Simulation summary

Calculations on the gas-phase dissociation PhSH → Ph + SH (parent molecule: benzenethiol) with ωB97M-V//ωB97X-D3(BJ) (remark: not checked against measurements) yield a dissociation energy at 0 K of 3.74 eV. With HSE06-D3(BJ)//r2SCAN+rVV10, we obtain for the etch step (*Ge)2(*SiH)GeH + H2O(g) → (*Ge)(*SiH)GeH(OH) + *GeH (H2O breaking the Ge-Ge back bond) on Si0.5Ge0.5(100)-(2×1), with one H on each dimer atom (1.22 nm² surface cell) (remark: r2SCAN+rVV10 missed its lab check on barriers; one random arrangement of the alloy) an activation energy from the adsorbed state of 1.80 eV, an ETS − E_separated reactants of 1.58 eV, a backward reaction barrier of 0.75 eV and an overall activation barrier (maximum energy increase from any state to a subsequent one) of 1.80 eV. With rev-vdW-DF2, we obtain for Al(C2H5)2F adsorbed on IrAl(110) exposing both Al and Ir atoms an intramolecular Al–F bond length of the adsorbed species of 1.83 Å. Calculations on an unsupported (110) film with a thickness of 0.7 nm, made of cubic tantalum metal [Im-3m] (thickness: 3 atomic layers, adsorbate: O (ordered, top side only), coverage: 6.5 atoms/nm²) with PBEsol on rescaled r2SCAN geometries (remark: this method missed its lab check on elements' work functions) yield a WF (avg. of top and bottom faces) of 4.84 eV. Calculations on interstitial Ni in monoclinic HfO2 [P21/c] (charge +2) with r²SCAN (remark: such values missed their lab check, which had only other elements; the frozen core may make Hf's shifts 10 to 20% too large) yield an initial-state EB(defective) − EB(pristine) for Hf 4f, averaged over 2 atoms 2.5 Å from the defect center of 0.47 eV, an initial-state EB(defective) − EB(pristine) for Hf 4f, averaged over 2 atoms 3.0 Å from the defect center of 0.63 eV and an initial-state EB(defective) − EB(pristine) for Hf 4f, averaged over 2 atoms 3.3 Å from the defect center of 0.46 eV. With rev-vdW-DF2, we obtain for adsorbed PH2 on Rh(111) (remark: some starts fell apart, so it may be short-lived) a Bader charge on the adsorbate (net) of 0.17 e, a ΔΦ (after minus before adsorption) at one adsorbate per 1.01 nm² of -0.38 eV and a largest harmonic frequency of the adsorbed species of 2294 cm⁻¹. Calculations on the F-Sn pair (F_i–Sn_Ga) in wurtzite gallium(III) nitride (charge 0, atom: N with 3 Ga at 1.96 to 1.97 Å and 1 Sn at 2.06 Å, 2.1 Å from the defect) with r²SCAN yield a ground-state Bader charge of N of -1.60 e and a Bader charge difference Δq of N (defective minus pristine crystal) of 0.01 e. Calculations on the aqueous reaction HF + H16GeSi9 (SMILES [SiH2]1[SiH]2[SiH2][SiH]3[SiH2][SiH]1[SiH2][SiH]([SiH2]2)[GeH2]3) → H17FGeSi9 (SMILES [F][GeH2][SiH]1[SiH2][SiH]2[SiH2][SiH2][SiH2][SiH]([SiH2]2)[SiH2]1) (non-ionized species at 1 mol·L⁻¹ in pure water, solvent not modeled explicitly) with ωB97M-V/SMD//B3LYP-D4 (remark: checked against only a few measurements; the continuum hydrates HF too weakly) yield a ΔG_rxn at 25 °C of 11.3 kJ mol⁻¹ and a reaction electronic energy of -19.0 kJ mol⁻¹. With transition-state theory on optB88-vdW//r2SCAN+rVV10, we obtain for tricarbonyl(trimethylenemethane)ruthenium adsorbed on a full inhibitor layer of bis(dimethylamino)dimethylsilane (bound by SiMe2(NMe2)2 + H* → SiC4H12N* + C2H7N; 2.0 per nm²) on β-Si3N4(0001) with 6.0 OH and 6.0 NH per nm² (1.50 nm² cell) (remark: not checked against measurements; the slab has a lower form; with estimated vibrations) a base-10 logarithm of the rate constant for desorption of the intact molecule in s⁻¹ at 150 °C of 12.1. Calculations on the B-for-Si substitution at the CoSi2(111)/3C-SiC(111) coincidence-lattice interface with Si/Si terminations (substituting at the most open Si lattice site, areal density one solute per 1.10 nm², 9:13 cell matching, rotation angle 13.9°, SiC in-plane strains of 1.5% and 1.5%) with r²SCAN (remark: not checked against measurements; an idealized interface, with no sites tried inside the SiC) yield a segregation energy E_seg (zero: solute substituting in bulk CoSi2, negative: bound) of -0.68 eV. With r²SCAN, we obtain for Sb on Si's site at the 90° Shockley partial in Si [Fd-3m] (Burgers vector 1/6⟨112⟩, line along ⟨110⟩, glide plane (111), core structure: glide set, with the single-period reconstruction, one defect per 15.4 Å of line) (remark: this method missed its lab check) a binding energy to the dislocation in charge state +1 (positive = attractive) of 0.30 eV. With TASK on r2SCAN geometries, we obtain for Si (Fd-3m) with In on 1.85% of the Si sites (9.2×10²⁰ cm⁻³) (periodic array of neutral dopants, at the undoped r2SCAN lattice, no spin-orbit coupling) (remark: not checked against measurements) a host-core-aligned shift of the valence band maximum (VBM) with doping of 0.315 eV, an unfolded weight at the valence band edge Ev of 74 %, an In contribution to the valence band maximum of 12 %, a doping-induced conduction band edge shift (aligned at the host cores) of 0.061 eV, a fraction of spectral weight preserved at the conduction band edge of 97 % and a projection of the CBM state onto In of 1.7 %.